DFT results

With r²SCAN, we obtain for LaC [I4/mmm] a mass density of 6.12 g/cm3, a cohesive energy of 5.53 eV per atom and a DOS at the Fermi level of 0.671 per eV per atom. With r2SCAN+D4, we obtain for P2S3 [No. 5] a mass density of 2.24 g/cm3 and a ΔE vs. competing phases of 35 meV atom⁻¹. Calculations on PNCl2 [No. 62] with r2SCAN+D4 yield a mass density of 2.07 g/cm3. Measurements on PNCl2 (orthorhombic, Pnma) find a density of 1.98 g/cm³. With r²SCAN, we obtain for NaLuS2 [R-3m] a mass density of 5.04 g/cm3, a ΔE vs. competing phases of -175 meV atom⁻¹ and a cohesive energy of 4.93 eV per atom. With r2SCAN+rVV10, we obtain for Rb2NaAs [No. 194] a mass density of 3.19 g/cm3, a ΔE vs. competing phases of -16 meV atom⁻¹ and a cohesive energy of 1.94 eV per atom. Calculations on HfNbB4 [Immm] with r²SCAN yield a mass density of 9.13 g/cm3, a ΔE vs. competing phases of -4 meV atom⁻¹, a cohesive energy of 7.18 eV per atom and a DOS at the Fermi level of 0.23 per eV per atom. Calculations on LaRhSeO6 [No. 149] with r²SCAN yield a mass density of 6.00 g/cm3, a ΔE vs. competing phases of 71 meV atom⁻¹ and a cohesive energy of 4.89 eV per atom. With r2SCAN+rVV10, we obtain for LiGeBr3 [No. 33] a mass density of 4.14 g/cm3, a ΔE vs. competing phases of 9 meV atom⁻¹ and a cohesive energy of 3.05 eV per atom. With r²SCAN, we obtain for TlGaO2 [No. 155] a mass density of 8.13 g/cm3, a ΔE vs. competing phases of -17 meV atom⁻¹ and a cohesive energy of 4.22 eV per atom. With r2SCAN+rVV10, we obtain for Na2O2 [No. 148] a mass density of 2.17 g/cm3 and a cohesive energy of 3.11 eV per atom. In experiments on Na2O2 (P-62m), the density is 2.61 g/cm³. Calculations on BiPSeS3 [P-1] with r2SCAN+D4 yield a mass density of 4.44 g/cm3 and a ΔE vs. competing phases of 8 meV atom⁻¹. Calculations on Ba3Rh2Ge2 [No. 139] with r²SCAN yield a mass density of 5.26 g/cm3 and a cohesive energy of 4.17 eV per atom. With r²SCAN, we obtain for RaSr2Ca [No. 123] a mass density of 3.21 g/cm3, a ΔE vs. competing phases of 53 meV atom⁻¹, a cohesive energy of 1.73 eV per atom and a DOS at the Fermi level of 1.10 per eV per atom. Calculations on ThBiSb [No. 139] with r²SCAN yield a mass density of 9.96 g/cm3, a ΔE vs. competing phases of 27 meV atom⁻¹, a cohesive energy of 4.39 eV per atom and a DOS at the Fermi level of 0.29 per eV per atom. Calculations on beta-Au2CuAl with r²SCAN yield a mass density of 13.31 g/cm3, a ΔE vs. competing phases of -2 meV atom⁻¹, a cohesive energy of 3.84 eV per atom and a DOS at the Fermi level of 0.25 per eV per atom. Calculations on Sr2AgPBr2 [No. 166] with r2SCAN+rVV10 yield a mass density of 4.48 g/cm3, a ΔE vs. competing phases of 39 meV atom⁻¹ and a cohesive energy of 3.88 eV per atom. With r2SCAN+rVV10, we obtain for Zr2WO6F2 [No. 35] a mass density of 5.77 g/cm3, a ΔE vs. competing phases of 37 meV atom⁻¹ and a cohesive energy of 6.86 eV per atom. Calculations on BeBrCl [No. 65] with r2SCAN+rVV10 yield a mass density of 2.97 g/cm3, a ΔE vs. competing phases of 8 meV atom⁻¹ and a cohesive energy of 3.64 eV per atom. Calculations on hexagonal Pd2Si with LDA yield a mass density of 9.83 g/cm3 and a DOS at the Fermi level of 0.19 per eV per atom. Experimentally, Pd2Si (P-62m) has a density of 9.6 g/cm³. With r²SCAN, we obtain for MgCo2Ge2 [No. 139] a mass density of 6.49 g/cm3, a ΔE vs. competing phases of 84 meV atom⁻¹, a cohesive energy of 3.87 eV per atom and a DOS at the Fermi level of 0.38 per eV per atom. With r²SCAN, we obtain for ordered Hf0.5Ti0.5Mo [No. 225] a mass density of 10.28 g/cm3, a cohesive energy of 5.53 eV per atom and a DOS at the Fermi level of 1.547 per eV per atom. Calculations on TeI4 [No. 139] with r2SCAN+rVV10 yield a mass density of 5.19 g/cm3, a ΔE vs. competing phases of 146 meV atom⁻¹, a cohesive energy of 1.65 eV per atom and a DOS at the Fermi level of 0.55 per eV per atom. When TeI4 (phase not stated) is measured, the density is 5.05 g/cm³ (288 K). With vdW-DF-cx, we obtain for 2H-MoTe2 [No. 194] a mass density of 7.88 g/cm3 and a ΔE vs. competing phases of -87 meV atom⁻¹. When it is measured, the density is 7.7 g/cm³ (hexagonal, 298 K). With r2SCAN+rVV10, we obtain for ThIr3B2 [No. 191] a mass density of 16.62 g/cm3, a ΔE vs. competing phases of 4 meV atom⁻¹, a cohesive energy of 7.70 eV per atom and a DOS at the Fermi level of 0.30 per eV per atom. With r2SCAN+rVV10, we obtain for K2HgSnSe4 [I-42m] a mass density of 5.28 g/cm3, a ΔE vs. competing phases of -26 meV atom⁻¹ and a cohesive energy of 2.99 eV per atom. As measured, K2HgSnSe4 (tetragonal) has a density of 5.256 g/cm³ (calculated from X-ray cell). With r²SCAN, we obtain for VAs [Cmcm] a mass density of 6.38 g/cm3, a ΔE vs. competing phases of -101 meV atom⁻¹, a cohesive energy of 4.43 eV per atom and a DOS at the Fermi level of 0.29 per eV per atom. When VAs (Pnma) is measured, the density is 6.28 g/cm³. With r2SCAN+rVV10, we obtain for Cd3AsCl3 [P-3m1] a mass density of 4.64 g/cm3, a ΔE vs. competing phases of 12 meV atom⁻¹ and a cohesive energy of 2.53 eV per atom. Calculations on Ti2NbIn [No. 225] with r²SCAN yield a mass density of 6.96 g/cm3, a ΔE vs. competing phases of 42 meV atom⁻¹ and a DOS at the Fermi level of 0.83 per eV per atom. Calculations on CaY2Ga6 [No. 191] with r²SCAN yield a mass density of 5.49 g/cm3, a ΔE vs. competing phases of 17 meV atom⁻¹, a cohesive energy of 3.74 eV per atom and a DOS at the Fermi level of 0.37 per eV per atom. With r2SCAN+rVV10, we obtain for SrTe2 [No. 129] a mass density of 5.72 g/cm3, a ΔE vs. competing phases of 145 meV atom⁻¹, a cohesive energy of 3.53 eV per atom and a DOS at the Fermi level of 0.71 per eV per atom. Calculations on SnSb2As2 [No. 166] with rev-vdW-DF2 yield a mass density of 6.68 g/cm3 and a DOS at the Fermi level of 0.58 per eV per atom. Calculations on RbLiO [No. 64] with r2SCAN+U yield a mass density of 3.68 g/cm3 and a ΔE vs. competing phases of -2 meV atom⁻¹.